Calculated properties

- Ru48Si12O40 as a non-crystalline solid, melt-quenched: PBEsol (remark: its elements have begun to separate, so it may depend on the cell's size; not fully relaxed; a learned potential made the glass) shortest distance from Si to the nearest Si 2.75 Å, shortest distance from Si to the nearest O 1.59 Å, shortest distance from Si to the nearest Ru 2.31 Å, shortest distance from O to the nearest O 2.34 Å, shortest distance from O to the nearest Ru 1.80 Å, shortest distance from Ru to the nearest Ru 2.27 Å
- calcium monosilicide (space group Cmcm, No. 63), calcium atoms randomly occupying silicon lattice sites, 6.2 per 100 lattice sites, or 12% of the Si sites: PBEsol (remark: many defects may have changed form on relaxing) shortest distance from Si to the nearest Si 2.37 Å, shortest distance from Si to the nearest Ca 2.76 Å, shortest distance from Ca to the nearest Ca 2.86 Å